With r²SCAN, we obtain for CsRbCdSnCl₆ (R3, #146) a mass density of 3.534 g/cm3, an avg. NN distance rNN of 2.814 Å, an a-axis length of 7.655 Å, a c-axis length of 18.39 Å and a mean distance d_avg of the 6 nearest atoms from the Cs site of 3.663 Å. Calculations on MnFeInGa (Pmmm, #47) with HSE06 yield a cell volume per atom of 16.7 Å³/atom. With HSE06, we obtain for Ti₅Ir (Cmmm, #65) a heat of formation of -0.39 eV atom⁻¹. Calculations on SrAl2O4 (P6322) with MVS yield an electron effective mass of 0.47 m_0. With HSE12, we obtain for yuanjiangite (AuSn) (+1% uniaxial deformation along [0001]) a calculated band-gap energy of 0.00 eV. Measurements on unstrained AuSn (B8_1, P63/mmc) find a band gap of 0 eV (a metal, no gap). With PET-OMAD-S (machine-learned potential), we obtain for Ta₃CN₂ (Cm, #8) a heat of formation of -1.05 eV atom⁻¹. With PET-MAD-S 1.6 (machine-learned potential), we obtain for LaAuGa₂ (R3̄m, #166) (-3% equibiaxial strain in (0001)) (remark: without LO-TO splitting) an ω_max(Γ) of 196 cm⁻¹. With LDA, we obtain for CaAl₂As₂ (R3̄m, #166) (remark: doubtful: the gap is so narrow that the bands may be crossed or inverted) a calculated band-gap energy of 0.03 eV. Calculations on Ta2Pt3 (I4/mmm) with GGA-PBEsol yield a density of electronic states g(E) within roughly 0.2 eV on either side of the Fermi level of 0.887 states/eV per atom. With r²SCAN, we obtain for Mo₂Co (I4/mcm, #140) (constrained to the Ta₂Co lattice) an avg. NN distance rNN of 2.568 Å and a mean distance d_avg of the 15 nearest atoms from the Mo site of 2.969 Å. Calculations on Ba₂BeN₂ (I4/mmm, #139) with HSE06 yield a calculated min. direct gap of 1.620 eV. Calculations on HfZrMn4 (F-43m) with HSE06 yield a calculated band-gap energy of 0.00 eV. Calculations on Rh5Pt (Cmmm) with SevenNet-0 (machine-learned potential) yield a cell volume per atom of 14.5 Å³/atom. Calculations on BaPt3Ga4 (P4/mmm) with GGA-PBEsol yield a density of electronic states g(E) within roughly 0.2 eV on either side of the Fermi level of 0.469 states/eV per atom, a Voigt–Reuss–Hill shear modulus of 23.75 GPa, an aggregate Young's modulus Y (VRH) of 66.14 GPa, a single-crystal elastic constant C11 of 145.7 GPa, a single-crystal elastic constant C12 of 67.84 GPa and a single-crystal elastic constant C13 of 89.70 GPa. Calculations on SrSb2SnO6 (R3) with GGA-PBEsol yield a cell volume per atom of 17.0 Å³/atom. Calculations on Ru₅Pb₃ (Cmmm, #65) with PBEsol+SOC yield a magnetic moment per atom of 0.15 μB/atom.